Simulation summary

[r²SCAN] tetragonal AgAu5 [#123], neutral C(i) defect, 24-atom supercell: maximum host-atom displacement = 0.148 Å
[r²SCAN] triclinic Br6IK [#2], neutral O(i) defect, 24-atom supercell: maximum host-atom displacement = 0.457 Å
[r²SCAN] monoclinic B2Ca3PdPt6 [#12], neutral V(Pt) defect (12-fold site), 36-atom supercell: maximum host-atom displacement = 0.092 Å
[GGA-PBEsol] monoclinic ordered Cd0.75Hg0.25Se [#6], neutral Cd(i) defect, -1.2% biaxial strain in the (100) plane (hexagonal {0001}), 32-atom supercell (remark: doubtful: a label or description may not fit the structure that was computed): maximum host-atom displacement = 2.716 Å
[r²SCAN] MgZn7O8 [I-42m], neutral Li interstitial, 32-atom cell: maximum host-atom displacement = 0.161 Å
[r²SCAN] monoclinic Ru6Si5Zn [#12], neutral Zn(Ru) defect (next to 6 Ru, 6 Si and 2 Zn), 24-atom supercell: maximum host-atom displacement = 0.151 Å
[r²SCAN] trigonal Co8MoNb3 [#156], neutral N(i) defect, 36-atom supercell: maximum host-atom displacement = 0.366 Å
[r²SCAN] cubic H6PdRb2 [#225], neutral Rb(i) defect, 36-atom supercell: maximum host-atom displacement = 0.129 Å
[r²SCAN] rhombohedral BeHgS2 [#160], neutral Hg(i) defect, 28-atom supercell: maximum host-atom displacement = 1.741 Å
[r²SCAN] monoclinic Ba3Bi4Sc2 [#12], neutral V(Bi) defect (6-fold site), 27-atom supercell: maximum host-atom displacement = 0.373 Å
[GGA-PBEsol] monoclinic CGe2Si13 [#8], neutral V(Si) defect (site 10 of 13), 32-atom supercell: maximum host-atom displacement = 1.966 Å
[GGA-PBEsol] rhombohedral Br6In2KSc [#146], neutral V(Br) defect (site 1 of 2), 30-atom supercell: maximum host-atom displacement = 2.866 Å
[r²SCAN] monoclinic Ca2Se4SrY [#10], neutral Sr(i) defect, 32-atom supercell: maximum host-atom displacement = 2.456 Å
[HSE] CaZrTi2O7 [C2], neutral O interstitial, 33-atom cell: maximum host-atom displacement = 0.890 Å
[r²SCAN] monoclinic LaNi2ScSn2 [#12], neutral C(i) defect, 24-atom supercell: maximum host-atom displacement = 0.265 Å
[r²SCAN] tetragonal Ba2CaCu2O6Zn [#123], neutral Zn(i) defect, 48-atom supercell (remark: doubtful: the cell, or its vacuum, may be too small for this result): maximum host-atom displacement = 0.771 Å
[r²SCAN] rhombohedral Ag12AuSn6 [#148], neutral Ag(i) defect, 38-atom supercell: maximum host-atom displacement = 0.553 Å
[r²SCAN] Ru5AuGa6 [Immm], neutral Au-on-Ru antisite (site 2 of 3), 24-atom cell: maximum host-atom displacement = 0.145 Å
[r²SCAN] monoclinic BaBiFeLaO6 [#8], neutral Bi(i) defect, 30-atom supercell: maximum host-atom displacement = 1.142 Å
[r²SCAN] rhombohedral BiCsNaTl [#160], neutral Tl(i) defect, 32-atom supercell: maximum host-atom displacement = 0.440 Å
[r²SCAN] orthorhombic AsCSc3 [#63], neutral As(i) defect, 30-atom supercell: maximum host-atom displacement = 2.382 Å
[r²SCAN] cubic Ir7Ta [#225], neutral H(i) defect, 32-atom supercell: maximum host-atom displacement = 0.031 Å
[r²SCAN] B27 CuY, neutral Cu(i) defect, 32-atom supercell: maximum host-atom displacement = 0.308 Å
[r²SCAN] tetragonal Hf3Ir12Sc [#123], neutral He(i) defect, 32-atom supercell: maximum host-atom displacement = 0.133 Å
[r²SCAN] tetragonal In2MgSe4 [#111], neutral Cu(i) defect, 28-atom supercell: maximum host-atom displacement = 0.068 Å
[r²SCAN] monoclinic IrLa8Pt2Ru [#10], neutral Ru(i) defect, 24-atom supercell: maximum host-atom displacement = 0.336 Å
[r²SCAN] TaNb5As2P4 [Cm], neutral O interstitial, 36-atom cell: maximum host-atom displacement = 0.126 Å
[HSE] orthorhombic O2Si [#36], neutral O(i) defect, 24-atom supercell: maximum host-atom displacement = 1.076 Å
[r²SCAN] triclinic C2Ge4Si5Sn [#1], neutral V(Si) defect (site 3 of 5), 24-atom supercell: maximum host-atom displacement = 0.347 Å
[r²SCAN] rhombohedral CN2Zn [#166], neutral F(i) defect, 32-atom supercell: maximum host-atom displacement = 1.258 Å
[r²SCAN] orthorhombic Au5Ca6Cu [#65], neutral Cu(i) defect, 36-atom supercell: maximum host-atom displacement = 1.089 Å
[GGA-PBEsol] CoNiCr4S8 [I-4m2], neutral H interstitial, 28-atom cell (remark: doubtful): maximum host-atom displacement = 0.145 Å